1. orthorhombic Ca2PtAu (Amm2), Zr-for-Ca substitution (Zr_Ca) (next to 4 Au and 3 Pt), 1-in-12 replacement: r²SCAN+SOC (remark: doubtful: it includes the strain energy of another functional's geometry) energy of substitution 0.46 eV
2. ordered In0.75Ga0.25Te, sheet: vdW-DF-cx ionization potential 5.50 eV
3. orthorhombic AgCu3 (Imma): HSE12s N(E) within ~0.2 eV of EF 0.233 states/eV per atom
4. hexagonal Pt5Al (P-62m), (10-10)-oriented surface, t_film = 4.1 Å: PBEsol N(E) within ~0.2 eV of EF 1.665 states/eV per atom
5. tetragonal TiTaSi (P4/nmm): LDA (remark: doubtful: it includes the strain energy of another functional's geometry) formation energy per atom -0.63 eV per atom
6. RuNi2Cu (R3m): PBEsol formation energy per atom 0.15 eV per atom
7. orthorhombic iron disilicide (FeSi2) (Cmce), Zr-for-Fe substitution (Zr_Fe) (site 2 of 2), 1-in-16 replacement: DD-RSH-CAM calculated width of the largest electronic gap close to EF 0.966 eV, calculated HOMO-LUMO energy gap ΔEHL 0.966 eV [lab value: undoped FeSi2 (β, Cmce): band gap = 0.87 eV (pseudo-direct, approximate)]
8. trigonal ordered Ga0.5Al0.5P0.75As0.25 (P3m1), (11-20)-oriented surface, t_film = 9.7 Å: HSE06 calculated min. direct gap 2.442 eV
9. orthorhombic ordered SrPt2Ga0.5Al1.5 (C222), K-for-Sr substitution (K_Sr), 1-in-6 replacement: PBEsol lattice constant a 5.933 angstrom, b 6.506 angstrom, lattice constant c 10.04 angstrom, average distance from the dopant site to its 18 nearest neighbors 3.396 angstrom, volumetric strain based on volume per atom -0.199 %
10. tetragonal Cs2NbBr2I4 (I4/mmm), neutral Br interstitial (Br_i), periodic cell with 36 atoms: OFR2 N(E) within ~0.4 eV of EF 0.726 states/eV per atom
11. FeCo5 (Cmmm), (010) surface, 5.3 Å film: SevenNet-0 (machine-learned potential) specific surface energy 2.26 J m⁻²
12. triclinic CdHg6Te7 (P1), neutral Hg vacancy (V_Hg) (site 2 of 6), 28-site supercell, all Δμ = 0 relative to the elemental phases: PBEsol ΔEf 1.52 eV
13. tetragonal TiMo2Ga2 (P4/mbm), (100)-oriented surface, t_film = 13.3 Å: r²SCAN+SOC calculated Eg 0.00 eV
14. Cr6Rh5Pt (Immm), (001) surface, 5.6 Å film: PBEsol+DMFT largest lasting magnetic moment of any d shell in the paramagnetic regime 3.665 Bohr magnetons, largest unscreened (instantaneous) d-shell local moment 3.890 Bohr magnetons
15. orthorhombic YTaN2O (Pnma), (100)-oriented surface, t_film = 8.5 Å: MACE-MPA-0 (machine-learned potential) specific surface energy 1.41 J m⁻²
16. tetragonal Mn4Co3Ni (P4/mmm): PBEsol+SOC net spin moment 2.10 μ_B/atom
17. tetragonal Sc3Au2Cu (P4/mmm): PBEsol N(E) within ~0.2 eV of EF 0.746 states/eV per atom, G_Hill 41.33 GPa, polycrystalline Young's modulus (Hill) 110.2 GPa, elastic stiffness c11 143.3 GPa, elastic stiffness c12 95.07 GPa, elastic stiffness c13 91.01 GPa
18. Ta3NbW2Ru2 (Pmm2), neutral Ru vacancy, 32-atom cell: r2SCAN N(E) within ~0.4 eV of EF 0.487 states/eV per atom
19. PtNiCu2 (I4/mmm), Co substituting for Ni, 1 in 8: vdW-DF-C09 (remark: doubtful) near-EF spin polarization -17.33 %, total spin moment per cell 3.521 Bohr magnetons
20. monoclinic ordered BaAu2Si0.5Ge0.5S2Se2 (P2): HSE06 BaAu2GeS2Se2–BaAu2SiS2Se2 mixing energy (P21212 endmembers as reference) 0.371 meV atom⁻¹
21. monoclinic CrGaSe3 (P21/m), sheet, 1L: r²SCAN+rVV10 cleaving energy 0.25 J m⁻²
22. Sc4HfN5 (Immm): PBEsol (remark: without LO-TO splitting) top zone-centre optical mode 572 cm⁻¹
23. tetragonal PdZn3 (I4/mmm), (100)-oriented surface, t_film = 5.5 Å: PET-OMat-S (machine-learned potential) specific surface energy 1.12 J m⁻²
24. tetragonal TiV2Sn (P42/mmc), neutral Ti vacancy (Vac_Ti), 32-site supercell, all Δμ = 0 relative to the elemental phases: HSE06 (remark: doubtful: it includes the strain energy of another functional's geometry) ΔEf 1.04 eV